Calculated properties

| crystal | system | method | remark | initial-state chemical shift of the Zn 1s binding energy from its mean in the defect-free film [eV] | Zn 1s BE shift (initial state only, same atom, defective minus pristine) [eV] |
|---|---|---|---|---|---|
| InGaZnO4 (amorphous, low density, 4.75 g/cm³) | Zn atom (bonded to 3 O; to 4 O without the defect; 2.55 Å from the defect) at an O vacancy holding two H (charge +2; as one H on metal and a hydroxyl; the missing O was bonded to 2 In and 1 Zn; nearest metals In at 2.0 Å, Zn at 2.5 Å, Zn at 2.8 Å, Zn at 3.7 Å and Ga at 4.0 Å) | r²SCAN | not checked against measurements; a learned potential made the glass; includes a lasting rearrangement of the glass; without the cell's charged background, about 0.2 eV higher per unit of positive charge; with the core hole its sign may differ | 0.73 | 0.62 |